When the (1 1 0) surface of clausthalite (lead selenide) (19.8 Å thick film) is calculated with CHGNet 0.3.0 (machine-learned potential), the surface energy σ is 0.17 J/m^2. When the (1 0 0) surface of S2 Se2 Te1 Zn5 in Imm2 (4.0 Å thick film) is calculated with r²SCAN+D3(BJ) (remark: doubtful: it includes the strain energy of another functional's geometry), the surface energy σ is 0.47 J/m^2.